We ran HSE on O4Pd3Tl (Fm-3m) and found that its calculated smallest direct gap is 2.73 eV and its calculated band gap in the presence of spin-orbit coupling is 1.97 eV.